Relaxed structures from a DFT study of interstitial Cu at the P core of the 90° Shockley partial in InP (F-43m)

They can include metastable forms and reference structures, such as a clean host or a free molecule. Learned potentials proposed many of the starting structures, and made any amorphous part.

The defect in the dipole's cell (CuIn288P288, charge +1, net moment 2 μB), relaxed in r2SCAN:
577
Lattice="20.4103 -20.5032 0.021 22.9027 20.5032 -0.0398 0 0 16.707" pbc="T T T"
P 11.411 -10.693 0.013
P 28.308 -7.255 0.001
In 8.958 -6.382 0.007
In 23.539 -6.404 0
In 30.71 -6.414 0.019
P 30.785 -3.861 0.017
P 37.726 -3.937 -0.01
P 8.869 -3.815 0.01
P 23.664 -3.846 0.001
In 26.07 -2.965 -0.001
P 26.435 -0.42 -0.005
In 8.257 0.434 0.05
P 36.894 2.939 -0.004
P 22.058 2.982 -0.012
P 29.331 2.99 0
In 17.367 3.892 -0.012
In 24.484 3.86 -0.009
P 31.871 6.324 0.021
P 17.429 6.43 -0.005
P 24.594 6.416 -0.01
In 34.293 7.22 -0.021
In 19.828 7.277 -0.013
In 27.016 7.266 -0.004
P 19.842 9.825 -0.011
P 27.053 9.828 -0.014
In 15.049 10.64 0.018
In 22.239 10.691 -0.021
In 29.476 10.673 -0.006
P 29.449 13.241 -0.025
In 17.409 14.026 -0.017
In 24.594 14.101 -0.033
In 19.668 17.487 -0.032
P 3.568 -0.444 0.067
In 14.629 0.629 0.142
In 31.84 3.729 0.083
P 15.02 13.18 0.063
In 33.194 -3.073 0.226
P 33.964 -0.612 0.871
In 11.934 0.631 1.62
P 36.027 -0.641 1.747
P 12.74 -3.756 1.937
In 12.666 -6.344 2.028
P 29.989 -0.482 2.035
P 11.413 3.085 2.024
In 6.751 3.907 2.037
In 9.057 7.303 2.028
P 20.873 16.633 2.05
In 23.255 17.505 2.045
P 17.647 -17.509 2.085
In 20.051 -16.647 2.093
P 19.922 -14.094 2.09
P 27.084 -14.055 2.068
In 15.026 -13.284 2.091
In 22.324 -13.239 2.091
P 15.035 -10.703 2.088
P 22.29 -10.684 2.086
P 29.451 -10.666 2.076
In 31.861 -9.883 2.083
In 10.21 -9.789 2.105
In 17.461 -9.843 2.091
In 24.687 -9.815 2.087
P 31.851 -7.353 2.088
P 17.513 -7.273 2.095
P 24.722 -7.263 2.085
P 10.226 -7.198 2.095
In 19.94 -6.422 2.091
In 27.123 -6.411 2.083
P 20.079 -3.86 2.098
P 27.218 -3.856 2.079
P 5.238 -3.82 2.098
In 36.529 -3.152 2.083
In 15.25 -2.98 2.053
In 22.503 -2.981 2.09
In 29.618 -3.027 2.091
In 7.655 -2.926 2.133
P 15.822 -0.463 2.109
P 22.849 -0.433 2.092
In 4.817 0.433 2.127
In 18.229 0.43 2.075
In 25.267 0.46 2.067
In 40.943 0.453 2.064
P 4.4 2.974 2.07
P 18.486 2.976 2.075
P 25.674 2.999 2.085
In 35.542 3.713 2.067
In 28.134 3.849 2.1
In 20.892 3.853 2.077
In 13.781 3.976 2.074
P 35.502 6.31 2.06
P 20.998 6.406 2.077
P 28.224 6.411 2.091
P 13.836 6.496 2.079
In 30.671 7.221 2.111
In 16.25 7.271 2.084
In 23.403 7.28 2.077
P 16.253 9.808 2.097
P 23.438 9.838 2.071
P 30.701 9.807 2.083
In 18.646 10.661 2.081
In 25.848 10.698 2.072
P 18.605 13.207 2.076
P 25.82 13.259 2.06
In 20.989 14.08 2.065
In 28.234 14.12 2.065
P 22.925 20.055 2.061
In 34.235 -6.532 2.194
P 7.287 -0.378 2.248
P 33.025 2.874 2.223
P 34.172 -3.999 2.354
In 32.326 0.405 2.584
P 12.352 -0.466 3.9
In 37.138 0.429 3.946
P 39.619 -0.438 4.042
P 13.86 -7.206 4.149
In 11.618 -2.942 4.09
In 28.817 0.421 4.086
P 14.923 2.989 4.127
P 36.865 2.969 4.127
P 7.87 3.104 4.149
In 39.302 3.834 4.121
In 10.238 3.976 4.136
P 10.253 6.504 4.12
P 29.508 13.306 4.149
In 24.592 14.091 4.15
P 24.467 16.646 4.138
In 19.664 17.523 4.116
P 21.247 -17.521 4.181
In 23.639 -16.657 4.185
P 16.282 -14.109 4.172
P 23.514 -14.105 4.18
In 18.701 -13.253 4.175
In 25.902 -13.241 4.175
P 11.417 -10.692 4.187
P 18.68 -10.692 4.174
P 25.857 -10.693 4.174
In 28.251 -9.857 4.169
In 13.832 -9.794 4.168
In 21.093 -9.836 4.175
P 21.142 -7.277 4.173
P 28.25 -7.321 4.174
In 30.664 -6.583 4.181
In 16.307 -6.39 4.178
In 23.548 -6.404 4.172
In 9.027 -6.266 4.187
P 30.633 -4.065 4.163
P 37.733 -3.913 4.176
P 16.417 -3.817 4.184
P 23.681 -3.848 4.171
P 9.06 -3.653 4.195
In 3.963 -2.994 4.182
In 18.886 -2.99 4.179
In 26.088 -2.979 4.167
P 3.61 -0.445 4.192
P 19.279 -0.446 4.215
P 26.415 -0.432 4.155
In 1.199 0.436 4.167
In 14.716 0.434 4.209
In 21.715 0.441 4.195
P 29.339 2.949 4.193
P 22.053 2.987 4.171
In 17.32 3.843 4.16
In 24.478 3.868 4.168
P 31.871 6.344 4.224
P 17.412 6.389 4.167
P 24.599 6.428 4.167
In 34.303 7.222 4.153
In 12.649 7.315 4.167
In 19.811 7.253 4.165
In 27.021 7.291 4.171
P 12.644 9.844 4.17
P 19.837 9.803 4.164
P 27.072 9.858 4.161
In 15.06 10.617 4.191
In 22.233 10.677 4.162
In 29.498 10.722 4.16
P 15.043 13.149 4.229
P 22.193 13.231 4.152
In 17.412 14.039 4.167
In 31.841 3.761 4.305
In 32.93 -3.129 4.432
In 8.353 0.592 4.394
P 32.246 -0.641 5.072
In 10.851 0.621 5.632
P 30.194 -0.623 5.978
P 36.183 -0.506 6.064
In 40.853 0.43 6.14
In 29.594 -3.116 6.243
In 36.527 -3.054 6.237
P 11.426 3.057 6.176
In 13.798 3.903 6.203
In 28.114 3.855 6.25
P 13.833 6.441 6.237
P 35.559 6.398 6.24
In 9.061 7.301 6.224
P 18.613 13.193 6.243
P 25.811 13.243 6.24
In 20.988 14.094 6.234
In 28.225 14.095 6.236
P 20.861 16.651 6.208
In 23.245 17.521 6.219
P 22.89 20.072 6.192
P 17.616 -17.522 6.253
In 20.029 -16.664 6.264
P 19.909 -14.106 6.267
P 27.086 -14.057 6.278
In 22.313 -13.25 6.268
In 15.075 -13.237 6.262
P 15.056 -10.668 6.252
P 22.282 -10.692 6.266
P 29.452 -10.664 6.261
In 31.857 -9.86 6.287
In 10.213 -9.787 6.273
In 17.481 -9.826 6.261
In 24.679 -9.823 6.26
P 17.53 -7.262 6.252
P 24.713 -7.271 6.263
P 31.85 -7.326 6.294
P 10.229 -7.195 6.273
In 34.25 -6.538 6.328
In 19.957 -6.414 6.26
In 27.116 -6.436 6.266
In 12.667 -6.337 6.26
P 5.217 -3.852 6.263
P 20.1 -3.855 6.254
P 27.194 -3.884 6.266
P 12.734 -3.745 6.267
In 15.232 -2.96 6.297
In 22.529 -2.98 6.263
In 7.622 -2.943 6.267
P 22.908 -0.436 6.262
In 4.673 0.432 6.324
In 18.112 0.433 6.308
In 25.327 0.461 6.263
P 4.393 2.983 6.265
P 18.465 2.973 6.257
P 25.667 3.006 6.258
In 20.88 3.849 6.258
In 35.645 3.835 6.255
In 6.753 3.902 6.265
P 20.991 6.404 6.258
P 28.22 6.417 6.259
In 16.239 7.248 6.254
In 23.398 7.274 6.256
In 30.653 7.266 6.283
P 16.256 9.784 6.27
P 23.434 9.83 6.252
P 30.695 9.839 6.256
In 18.647 10.648 6.251
In 25.846 10.685 6.251
P 34.212 -4.001 6.409
P 7.055 -0.441 6.354
P 15.646 -0.411 6.401
P 33.224 2.935 6.383
In 33.892 0.454 6.692
P 10.707 -0.426 8.041
In 37.387 0.393 8.119
In 29.115 0.435 8.239
In 25.891 -13.191 8.349
In 13.843 -9.823 8.347
In 28.276 -9.799 8.346
P 13.894 -7.248 8.325
In 16.334 -6.419 8.347
P 16.475 -3.857 8.344
P 37.723 -3.937 8.31
In 18.925 -3.005 8.349
In 11.29 -2.941 8.269
P 19.333 -0.465 8.341
P 39.779 -0.456 8.268
P 26.617 -0.425 8.272
In 21.745 0.441 8.338
P 36.887 2.925 8.319
P 7.941 2.992 8.332
P 22.058 2.987 8.344
P 29.38 2.981 8.307
P 14.945 3.135 8.336
In 39.298 3.84 8.315
In 10.282 3.927 8.268
In 17.363 3.897 8.346
In 24.483 3.867 8.347
P 24.593 6.422 8.347
P 10.254 6.462 8.304
In 34.306 7.238 8.332
In 12.651 7.277 8.327
In 19.824 7.282 8.346
P 12.647 9.81 8.343
P 19.839 9.829 8.349
P 27.054 9.826 8.343
In 22.237 10.694 8.339
P 22.19 13.25 8.329
P 29.449 13.243 8.334
In 17.41 14.023 8.324
In 24.593 14.103 8.327
P 24.47 16.659 8.311
In 19.662 17.492 8.3
P 21.227 -17.523 8.357
In 23.617 -16.654 8.366
P 16.285 -14.101 8.354
P 23.514 -14.097 8.358
In 18.703 -13.246 8.358
P 11.417 -10.679 8.366
P 18.68 -10.683 8.354
P 25.876 -10.645 8.35
In 21.094 -9.828 8.355
P 21.143 -7.266 8.353
P 28.309 -7.25 8.356
In 8.958 -6.381 8.365
In 23.554 -6.397 8.355
In 30.712 -6.415 8.376
P 30.788 -3.854 8.366
P 8.869 -3.814 8.368
P 23.7 -3.836 8.352
In 3.975 -2.985 8.358
In 26.115 -2.957 8.358
P 3.563 -0.444 8.427
In 1.131 0.427 8.359
In 8.258 0.433 8.409
In 31.86 3.797 8.407
P 17.426 6.434 8.351
P 31.875 6.372 8.36
In 27.019 7.264 8.353
In 15.057 10.605 8.356
In 29.475 10.675 8.354
P 15.036 13.137 8.381
In 14.622 0.632 8.501
In 33.21 -3.114 8.561
P 33.98 -0.645 9.053
P 36.015 -0.651 10.005
In 11.932 0.631 9.98
P 12.741 -3.756 10.291
P 17.63 -17.517 10.436
In 20.036 -16.654 10.447
P 19.917 -14.099 10.444
P 27.083 -14.053 10.423
In 15.029 -13.285 10.444
In 22.32 -13.24 10.446
P 15.039 -10.703 10.441
P 22.293 -10.683 10.441
P 29.445 -10.664 10.43
In 31.849 -9.87 10.444
In 17.464 -9.841 10.445
In 24.691 -9.81 10.444
P 17.519 -7.271 10.448
P 24.734 -7.256 10.441
In 19.947 -6.419 10.443
In 27.135 -6.396 10.444
In 12.667 -6.343 10.383
P 20.096 -3.856 10.446
P 27.257 -3.842 10.443
In 36.529 -3.157 10.406
In 15.251 -2.979 10.406
In 22.525 -2.975 10.436
P 30.048 -0.456 10.415
P 22.919 -0.432 10.412
In 18.23 0.435 10.429
In 25.37 0.445 10.361
In 40.862 0.436 10.396
P 4.4 2.975 10.425
P 18.486 2.981 10.431
P 25.698 2.991 10.419
P 11.412 3.086 10.38
In 35.534 3.705 10.4
In 28.165 3.814 10.435
In 6.75 3.909 10.392
In 20.893 3.857 10.433
In 13.78 3.977 10.431
P 35.509 6.307 10.405
P 20.997 6.41 10.433
P 28.238 6.385 10.431
P 13.836 6.496 10.436
In 9.055 7.305 10.383
In 16.249 7.274 10.444
In 23.403 7.281 10.435
P 23.437 9.839 10.429
P 30.704 9.804 10.44
In 18.639 10.671 10.437
In 25.849 10.696 10.429
P 18.591 13.219 10.433
P 25.818 13.258 10.418
In 20.977 14.091 10.418
In 28.233 14.118 10.424
P 20.85 16.644 10.399
In 23.235 17.511 10.397
P 22.87 20.058 10.403
In 10.212 -9.792 10.462
P 31.839 -7.339 10.456
P 10.228 -7.199 10.451
In 34.253 -6.612 10.51
P 5.237 -3.821 10.457
In 29.666 -3.003 10.469
In 7.653 -2.926 10.49
P 15.823 -0.461 10.462
In 4.813 0.433 10.485
P 33.021 2.915 10.518
In 30.678 7.217 10.473
P 16.249 9.81 10.457
P 34.218 -4.107 10.625
P 7.283 -0.379 10.605
In 32.424 0.422 10.773
P 12.355 -0.467 12.257
In 37.012 0.381 12.317
In 11.619 -2.943 12.445
P 39.559 -0.437 12.398
P 21.241 -17.522 12.532
In 23.634 -16.655 12.538
P 16.271 -14.129 12.526
P 23.516 -14.102 12.533
In 18.689 -13.265 12.529
In 25.904 -13.23 12.528
P 11.419 -10.703 12.54
P 18.676 -10.701 12.527
P 25.87 -10.679 12.529
In 13.832 -9.799 12.52
In 21.089 -9.841 12.528
In 28.264 -9.826 12.523
P 21.141 -7.281 12.526
P 28.28 -7.285 12.533
P 13.861 -7.209 12.502
In 30.684 -6.474 12.545
In 16.308 -6.39 12.528
In 23.547 -6.404 12.526
In 9.027 -6.27 12.542
P 37.703 -3.89 12.535
P 16.421 -3.817 12.533
P 23.686 -3.849 12.521
P 9.06 -3.656 12.549
In 3.951 -2.992 12.534
In 18.892 -2.989 12.523
In 26.098 -2.978 12.528
P 3.587 -0.444 12.539
P 26.424 -0.434 12.488
In 1.167 0.431 12.507
In 21.75 0.434 12.514
In 28.845 0.416 12.512
P 29.348 2.949 12.548
P 36.827 2.94 12.475
P 14.925 2.989 12.481
P 22.066 2.982 12.515
P 7.871 3.105 12.503
In 17.32 3.848 12.516
In 39.269 3.806 12.473
In 24.497 3.852 12.51
In 10.238 3.979 12.491
P 17.41 6.396 12.528
P 24.607 6.415 12.514
P 10.253 6.508 12.473
In 34.307 7.206 12.505
In 12.648 7.322 12.521
In 19.809 7.259 12.521
In 27.032 7.273 12.515
P 19.832 9.81 12.519
P 27.077 9.843 12.51
P 12.643 9.85 12.523
In 22.228 10.682 12.516
In 29.501 10.713 12.519
P 22.183 13.237 12.505
P 29.509 13.298 12.505
In 17.394 14.062 12.522
In 24.583 14.094 12.502
P 24.454 16.65 12.488
In 19.64 17.536 12.47
P 30.716 -3.941 12.568
P 19.303 -0.447 12.553
In 14.719 0.434 12.563
P 31.88 6.319 12.579
In 15.059 10.624 12.556
P 15.033 13.154 12.596
In 33.094 -3.103 12.681
P 33.659 -0.631 12.69
In 8.355 0.593 12.747
In 31.856 3.723 12.65
Cu 31.858 -0.488 13.872
In 10.852 0.623 13.986
In 40.825 0.42 14.485
P 11.427 3.058 14.529
P 22.874 20.073 14.543
P 17.6 -17.529 14.606
In 20.016 -16.672 14.615
P 19.903 -14.113 14.619
P 27.087 -14.053 14.63
In 22.308 -13.256 14.62
In 15.068 -13.247 14.614
P 15.052 -10.676 14.605
P 22.278 -10.699 14.619
P 29.456 -10.655 14.613
In 10.214 -9.796 14.626
In 17.476 -9.832 14.612
In 24.674 -9.83 14.613
In 31.856 -9.838 14.633
P 17.525 -7.268 14.604
P 24.702 -7.281 14.618
P 31.854 -7.303 14.642
P 10.229 -7.203 14.625
In 19.951 -6.419 14.61
In 27.102 -6.443 14.622
In 12.667 -6.341 14.612
P 5.214 -3.852 14.611
P 20.091 -3.86 14.603
P 27.176 -3.904 14.63
P 12.736 -3.747 14.619
In 29.555 -3.053 14.642
In 15.235 -2.961 14.647
In 22.519 -2.985 14.607
In 36.536 -3.026 14.634
In 7.62 -2.943 14.618
P 29.848 -0.555 14.622
P 36.344 -0.47 14.606
P 22.893 -0.442 14.604
In 18.128 0.429 14.648
In 25.31 0.453 14.595
P 4.393 2.984 14.614
P 18.472 2.97 14.606
P 25.673 2.997 14.609
In 20.888 3.842 14.603
In 35.633 3.812 14.617
In 6.753 3.905 14.616
In 13.799 3.905 14.556
In 28.122 3.852 14.61
P 13.834 6.443 14.588
P 20.996 6.398 14.606
P 28.223 6.413 14.613
P 35.555 6.38 14.599
In 30.664 7.239 14.642
In 9.062 7.309 14.576
In 16.236 7.26 14.615
In 23.404 7.266 14.602
P 16.249 9.799 14.64
P 23.435 9.825 14.6
P 30.699 9.819 14.612
In 18.642 10.658 14.606
In 25.847 10.679 14.597
P 18.6 13.205 14.597
P 25.809 13.24 14.587
In 20.978 14.099 14.588
In 28.223 14.094 14.586
P 20.845 16.656 14.562
In 23.231 17.523 14.571
In 34.251 -6.501 14.701
P 7.051 -0.441 14.702
In 4.667 0.431 14.666
P 34.214 -3.967 14.783
P 15.658 -0.413 14.75
P 33.216 2.898 14.759
In 33.992 0.439 15.123
P 10.706 -0.427 16.393
In 11.29 -2.942 16.62
In 37.493 0.425 16.63
In 10.283 3.93 16.62
P 21.227 -17.524 16.705
In 23.617 -16.656 16.716
P 16.286 -14.095 16.71
P 23.515 -14.099 16.709
In 18.704 -13.245 16.71
In 25.892 -13.193 16.702
P 18.676 -10.684 16.707
P 25.876 -10.648 16.703
In 13.837 -9.831 16.699
In 21.09 -9.832 16.707
In 28.277 -9.802 16.7
P 13.89 -7.255 16.678
P 21.131 -7.272 16.706
In 16.329 -6.424 16.7
P 16.471 -3.862 16.697
In 3.976 -2.984 16.706
In 18.92 -3.01 16.7
P 19.329 -0.47 16.692
P 39.858 -0.456 16.674
In 1.137 0.427 16.7
In 21.74 0.437 16.686
In 28.863 0.472 16.685
P 7.941 2.993 16.682
P 14.947 3.133 16.687
In 39.304 3.851 16.674
P 10.256 6.465 16.654
In 12.654 7.281 16.675
P 12.65 9.814 16.684
P 22.191 13.247 16.675
P 24.471 16.658 16.656
